Formula  Case  Theory  Remark  Result
OH-terminated amorphous SiO2 (4.1 OH nm⁻²)  reaction [C2H3O2]* + RuCpEt(CO)2 → [C2H3O2]Ru(C5H5)Et(CO)* + CO (RuCpEt(CO)2 = dicarbonyl(cyclopentadienyl)(ethyl)ruthenium) at a full inhibitor layer of acetic acid (bound by AcOH + OH* → C2H3O2* + H2O; 3.4 per nm²), less one molecule per cell,, cell footprint 1.45 nm², gas pressure set to 10 Pa  transition-state theory on HSE06-D3(BJ)//r2SCAN+rVV10  not checked against measurements; an unconfirmed saddle; one patch of a glass that a learned potential made; the slab has a lower form; with estimated vibrations  lg(k/s⁻¹) for the reaction starting from the adsorbed state, 250 °C -12.4
amorphous HfO2 with an OH density of 6.7 nm⁻² and an adsorbed O-Ru(cymene)(chd·H)* left by O-H* + Ru(cymene)(chd)  H2 adsorbed, supercell area of 1.19 nm²  transition-state theory on optB88-vdW//r2SCAN+rVV10  not checked against measurements; one patch of a glass that a learned potential made  log10 of the molecular desorption rate constant in s⁻¹ at 150 °C 12.8; log10 of the molecular desorption rate constant in s⁻¹ at 250 °C 12.9; log10 of the molecular desorption rate constant in s⁻¹ at 350 °C 13.0; log10 of the molecular desorption rate constant in s⁻¹ at 450 °C 13.0
bare Cu(111) slab  reaction [C3H4F3S]* + HfCl4 → Cl* + [C3H4F3S]HfCl3 at a full inhibitor layer of CF3C2H4SH (bound by CF3C2H4SH → C3H4SF3* + ½ H2; 6.1 per nm²), less one molecule per cell,, cell footprint 1.48 nm², gas pressure set to 10 Pa  transition-state theory on rev-vdW-DF2//r2SCAN+rVV10  not checked against measurements; from a constrained structure, not a true saddle; the reference layer relaxed to a lower form; with estimated vibrations  Arrhenius parameter Ea for the rate constant from the adsorbed state at 250 °C 2.31 eV; lg(k/s⁻¹) for the reaction starting from the adsorbed state, 250 °C -9.5; lg of the reactive collision probability at the surface at 250 °C -23.7
bare Ru(0001) slab  dimethylbis(methylcyclopentadienyl)hafnium adsorbed, supercell area of 1.57 nm²  RPBE//r2SCAN+rVV10  not checked against measurements; the adsorbed molecule has a nearly broken bond  molecular E_ads, negative for exothermic adsorption 1.00 eV
clean TiN (100) facet  reaction Mo(CO)6 → Mo(CO)5* + CO* at a full inhibitor layer of ethanethiol (bound by EtSH → C2H5S* + ½ H2; 5.0 per nm²), supercell area of 1.78 nm²  optB88-vdW//r2SCAN+rVV10  not checked against measurements; its electronic state is in doubt  activation barrier from the adsorbed state 2.20 eV
bare W(110) slab  dimethylbis(methylcyclopentadienyl)hafnium adsorbed on a full inhibitor layer of aniline (bound by aniline → C6H6N* + ½ H2; 2.7 per nm²), supercell area of 1.48 nm²  r2SCAN+rVV10  -  closest H···H contact between the adsorbed molecule and the inhibitor layer 2.00 Å; height of the precursor Hf atom above the topmost heavy atom of the undisturbed layer 1.8 Å; Bader net charge of the adsorbate 0.00 e
bare Mo(110) slab  reaction MoF6 → MoF4* + F* + F* at a full inhibitor layer of trimethoxy(propyl)silane (bound by Si(nPr)(OMe)3 → SiC5H13O2* + CH2O* + ½ H2; 2.0 per nm²), supercell area of 1.54 nm²  optB88-vdW//r2SCAN+rVV10  not checked against measurements; the inhibitors move aside, over an unknown barrier; the top may be a constrained point on the way into the layer  ETS relative to the separated reactants -1.73 eV
OH-terminated disordered RuO2 layer on Ru(0001) at 3.8 OH/nm², modelling native ruthenium oxide  reaction [C4H9S]* + MoCl5 → Cl* + [C4H9S]MoCl4 at a full inhibitor layer of butanethiol (bound by BuSH + OH* → C4H9S* + H2O; 3.8 per nm²), cell footprint 1.57 nm², gas pressure set to 10 Pa  transition-state theory on r2SCAN+rVV10  not checked against measurements; an unconfirmed saddle; its electronic state is in doubt; one patch of a glass that a learned potential made; with estimated vibrations  log10 kr (reverse reaction, kr in s⁻¹) at 400 °C 9.5
Si(100)-(2×1), with one H on each dimer atom, carrying the product of Mo(cht)(CO)3 → Mo(cht)(CO)2* + CO  H2 adsorbed, supercell area of 1.18 nm²  transition-state theory on HSE06-D3(BJ)//r2SCAN+rVV10  not checked against measurements  log10 of the molecular desorption rate constant in s⁻¹ at 150 °C 12.4; log10 of the molecular desorption rate constant in s⁻¹ at 250 °C 12.3; log10 of the molecular desorption rate constant in s⁻¹ at 350 °C 12.3; log10 of the molecular desorption rate constant in s⁻¹ at 450 °C 12.3
amorphous Al2O3 with 7.2 OH per nm²  reaction MoCl5 → MoCl4* + Cl* at a full inhibitor layer of phenylphosphonic acid (bound by PhPO3H2 + OH* → PC6H6O3* + H2O; 3.6 per nm²), less one molecule per cell,, 1.11 nm² cell, gas at 10 Pa  transition-state theory on rev-vdW-DF2//r2SCAN+rVV10  not checked against measurements; an unconfirmed saddle; one patch of a glass that a learned potential made; the reference layer relaxed to a lower form; the slab has a lower form; with estimated vibrations  lg(k/s⁻¹) for the reaction starting from the adsorbed state, 400 °C -2.7
β-Si3N4(0001) with 6.0 Si-H and 6.0 NH per nm²  reaction N-H* + Ru(EtCp)2 → N-Ru(EtCp)* + EtCpH (Ru(EtCp)2 = bis(ethylcyclopentadienyl)ruthenium), 1.50 nm² cell  ωB97M-V//r2SCAN+rVV10  r2SCAN+rVV10 missed its lab check on barriers  activation barrier from the adsorbed state 3.51 eV; ETS relative to the separated reactants 2.62 eV
bare cubic TaN(100), distorted  reaction Mo(cht)(CO)3 → C10H7MoO3* + H* (by C-H scission, on the surface's metal atoms; Mo(cht)(CO)3 = tricarbonyl(cycloheptatriene)molybdenum), supercell area of 1.54 nm²  r2SCAN+rVV10  a structure isn't fully relaxed; the ideal slab's distortion is peculiar to this cell  partial charge of the reacting Ta atom at the transition state from Bader analysis 2.16 e; partial charge of the reacting C atom at the transition state from Bader analysis -0.39 e; partial charge of the reacting H atom at the transition state from Bader analysis -0.26 e
H-terminated Si0.5Ge0.5(100)-(2×1) (one H per dimer atom)  reaction Ru(dmbd)(CO)3 → Ru(dmbd)(CO)2* + CO (Ru(dmbd)(CO)3 = tricarbonyl(2,3-dimethylbutadiene)ruthenium), cell footprint 1.22 nm², gas pressure set to 10 Pa  transition-state theory on rev-vdW-DF2//r2SCAN+rVV10  not checked against measurements; one random arrangement of the alloy; with estimated vibrations  Arrhenius activation energy of the gaseous product's desorption step, 250 °C 0.06 eV; log10 of the rate coefficient for desorption of the gaseous product in s⁻¹ at 250 °C 11.9